Simulation summary

* α-quartz SiO2, selenium-on-oxygen substitution, charge +1, spin 1/2, about C1 symmetry, nucleus: O with 2 Si at 1.62 to 1.63 Å, 3.25 Å from the atom with the most spin: DD-PBE0 on HSE06 geometries isotropic ¹⁷O HFCC -9.99 MHz, ¹⁷O dipolar hyperfine coupling T (A∥ = a_iso + 2T) -2.42 MHz, ¹⁷O NQCC -5.37 MHz, N↑ − N↓ in the atom's Voronoi cell 0.021 electrons
* HfO2 in No. 29, interstitial oxygen, charge +1, spin 1/2, about C1 symmetry, nucleus: O with 3 Hf at 2.06 to 2.16 Å, 3.38 Å from the atom with the most spin: PBEsol on HSE06 geometries (remark: this charge is never the stable one; the electron may be partly the host's own) isotropic ¹⁷O HFCC -3.95 MHz, ¹⁷O dipolar hyperfine coupling T (A∥ = a_iso + 2T) -5.56 MHz, ¹⁷O NQCC 1.68 MHz, N↑ − N↓ in the atom's Voronoi cell 0.034 electrons